Computed values

According to r2SCANh, Cd2Zn3Te5 (R3m) has a calculated E$_{gap}$ of 1.83 eV. Experiment gives Cd0.4Zn0.6Te (alloy, zincblende, F-43m) an optical gap of 1.7 eV (film, direct, thermally evaporated, annealed at 400 C in Ar, UV-VIS-NIR spectroscopy). At the HSE12s level, Ga$_2$AlBP$_4$ (R3m, no. 160) (biaxial ε$_∥$ = -0.75%, (11$\bar{2}$0) plane) shows a calculated E$_{gap}$ of 1.61 eV. At the r²SCAN level, Cs$_2$Y$_2$MgZnSe$_6$ (Amm2, no. 38) shows a min. optical phonon freq. at Γ (imag. as negative) of 35.39 cm-1, an average ε$_∞$ of 4.694 and an isotropically averaged refractive index n(λ → ∞) of 2.167. At the r2SCAN+D3(BJ) level, W$_3$MoS$_4$O$_4$ (Pm, no. 6) (under uniaxial strain of -3% in the [100] direction) shows a min. optical phonon freq. at Γ (imag. as negative) of 16.59 cm-1. At the r2SCAN+D3(BJ)-ATM level, Fr$_3$AtI$_2$Br$_3$Cl$_3$ (Cm, no. 8) shows an average ε$_∞$ of 3.406 and an isotropically averaged refractive index n(λ → ∞) of 1.845. According to PET-MAD-S 1.6 (machine-learned potential), Zn$_3$CdBi$_2$P$_2$N$_8$ (P1, no. 1) (in the Zn$_3$CdIn$_2$P$_2$N$_8$ lattice) has a min. optical phonon freq. at Γ (imag. as negative) of 59.95 cm-1. According to HSE06, PtCuAl2 (I-4m2) has a DOS within ~0.2 eV of E$_F$ of 0.155 states/eV per atom and an average band velocity magnitude at E$_F$ of 11.46 10⁵ m/s. According to mBJ, diindium trisulfide (In$_2$S$_3$) (R$\bar{3}$c, no. 167) has a calculated E$_{gap}$ of 1.77 eV. As measured, In2S3 (I41/amd) has a band gap of 2.1 eV. At the SevenNet-0 (machine-learned potential) level, Na$_2$SnCl$_5$F (Cm, no. 8) shows a maximum phonon frequency at Γ (simulation cell) of 389.7 cm-1. At the HSE06 level, LaRhBN (P4/nmm, no. 129) shows a DOS within ~0.2 eV of E$_F$ of 0.165 states/eV per atom. At the r2SCAN0 level, SrPb$_5$Te$_6$ (C2/m, no. 12) shows a mean atomic volume of 35.0 Å³ per atom. At the PBEsol0+SOC level, MgHfF$_6$ (Fm$\bar{3}$m, no. 225) shows a calculated E$_{gap}$ of 10.50 eV.